First-principles data

DFT (PBE) run on intermetallic TaW6 [Fmmm], (010) plane strained biaxially by +2% finished: density of states within about 0.2 eV of the Fermi level = 0.397 states/eV per atom, energy relative to the unstrained cell = 17.91 meV/atom, mean in-plane stress, positive in tension = 8.877 GPa
PET-OMat-S (machine-learned potential) run on ScRu3C (scandium ruthenium carbide) [Pm-3m] finished: lowest optical phonon at the zone centre (negative if imaginary) = 126.2 cm⁻¹